1. CHNH on Al-terminated Al3Ti(110): rev-vdW-DF2 work-function difference between the surface with and without the adsorbate, one adsorbate per 1.4 nm² -0.19 eV, harmonic ν_max of the adsorbate 3302 cm-1
2. CH3COOH on the clean Ti(0001) surface, associative (non-dissociative) adsorption at 0.84 nm⁻²: r²SCAN+rVV10 (remark: the slab's magnetism is unchecked; the slab's magnetism is probably much exaggerated; at best metastable, as a reacted form is lower in r2SCAN+rVV10) ΔWF on adsorption -0.53 eV, modulus of the adsorbate's Hirshfeld-projected spin magnetic moment 0.21 Bohr magnetons
3. HCl on an otherwise clean Al(111) surface, associative (non-dissociative) adsorption at 0.91 nm⁻²: r²SCAN+rVV10 (remark: at best metastable, as a reacted form is lower in r2SCAN+rVV10) ΔWF on adsorption 0.39 eV
4. ScCl3 on Al/Sc-terminated Al3Sc(111) in the presence of preadsorbed hydrogen (10.3 × 10¹⁴ atoms/cm²), in-plane cell area 1.16 nm²: rev-vdW-DF2 adsorption-induced work function shift Δφ 0.76 eV, harmonic ν_max of the adsorbate 321 cm-1
5. Si2H6/O-terminated TiN(111), the O filling every site of the would-be next N layer, associative (non-dissociative) adsorption at 1.08 nm⁻²: r²SCAN+rVV10 (remark: an idealized termination; at best metastable, as a reacted form is lower in r2SCAN+rVV10) ΔWF on adsorption 0.02 eV
6. Si2H6 adsorbed on Ir(111), with a quarter layer of O in fcc hollows (2×2), coverage 0.98 per nm², reacted: split into SiOH (with O from the surface, on Ir), 4 × H (on Ir) and SiH (on Ir and O), 4 Si-H and 1 Si-Si bonds opened: r²SCAN+rVV10 ΔWF on adsorption -0.54 eV
7. Si2H6/θ-TaN(0001) with a full monolayer of NH on the next-layer N positions, associative (non-dissociative) adsorption at 1.12 nm⁻²: r²SCAN+rVV10 (remark: an idealized termination) ΔWF on adsorption 0.08 eV
8. Ti(CH3CH(CH3)O) surface species on Ti5Si3(0001) whose outermost layer consists of Si and Ti atoms: rev-vdW-DF2 (remark: the program warned about an electronic state) work-function difference between the surface with and without the adsorbate, one adsorbate per 1.44 nm² -0.71 eV, harmonic ν_max of the adsorbate 3016 cm-1